Simulation summary

Formula; Space group; System; Theory; Remark; Result
IrCo2Ni; P4/mmm; -; PET-OMat-S (machine-learned potential); -; K0 172 GPa
Rh4NiPdZn6; I4/mmm; -; mTASK; -; density of states within about 0.4 eV of the Fermi energy 0.461 states/eV per atom
Ta2MoMn; P4/mmm; (110)-oriented surface, slab thickness = 4.4 Å; HSEsol; -; "density of states within about 0.2 eV of the Fermi energy 0.681 states/eV per atom; spin polarisation in the vicinity of the Fermi level -42.11 %; largest single-site spin moment (m_max) 3.768 μB"
ScTiNi2; P4/mmm; (110) surface, 4.3 Å film; HSE06; -; density of states within about 0.2 eV of the Fermi energy 0.747 states/eV per atom
In7AsSb6; I-4m2; neutral As-on-In antisite defect (AsIn) (site 2 of 4), 28 atoms per supercell; r2SCAN; -; calculated ε(lowest unoccupied) − ε(highest occupied) 0.000 eV
Ba3FeSn2O9; P-3m1; -; HISS; -; volume 13 Å3/atom
PuPt2Si2; P4/nmm; -; SCAN+rVV10; not the ground state; "density of states within about 0.4 eV of the Fermi energy 1.773 states/eV per atom; spin polarisation in the vicinity of the Fermi level 74.95 %; largest single-site spin moment (m_max) 5.247 μB"
Ba2CdB2O6; C2/m; (100)-oriented surface, slab thickness = 12.7 Å; r2SCAN; -; surface formation energy 0.8 J/m2